Within r²SCAN, Se_Zn in zinc-blende ZnSe [F-43m] (in the q = +2 charge state) (remark: such values missed their lab check, which had only other elements) is found to have a Se 3d XPS binding energy shift from the pristine host (initial-state approximation, one atom 0.0 Å away from the defect center) of 3.79 eV, a selenium 3d initial-state chemical shift in binding energy, referenced to the perfect lattice and averaged over the 3 atoms in the lower-valued of 2 distinct sets lying 2.6 Å from the centre of the defect of 1.51 eV, an initial-state Se 3d core-level binding energy shift relative to the pristine crystal for an atom 2.6 Å from the defect center (higher value of 2 inequivalent site types at that distance) of 1.61 eV and an initial-state Zn 2p core-level shift (CLS) in binding energy vs. pristine bulk, mean over 11 atoms 4.1 Å from the defect centre of 0.76 eV.